Simulation summary

compound & symmetry & case & method & remark & a$_{iso}$(⁹¹Zr) [MHz] \\
\hline
monoclinic ZrO$_2$ & P2$_1$/c, monoclinic & complex formed by Al incorporated on the Zr sublattice and Si incorporated on the Zr sublattice, charge 0, spin 1/2, about C1 symmetry, nucleus: Zr with 7 O at 2.04 to 2.36 Å, 2.16 Å from the atom with the most spin & DD-PBE0 on HSE06 geometries & a lower, rearranged state exists; the isotropic part is numerically unsure by about 3 MHz; the isotropic part lacks core polarization & 7.88 \\